Simulation summary

Formula; Symmetry; Functional; Result
K3TaPo3Se; R3m, #160; HSE06; "calculated least direct gap 1.61 eV; calculated band gap with spin-orbit coupling 1.19 eV; calculated least direct gap with spin-orbit coupling 1.19 eV"
lithium silver copper fluoride (Li3Ag3CuF8); C2/m, #12; HSE06; calculated least direct gap 3.59 eV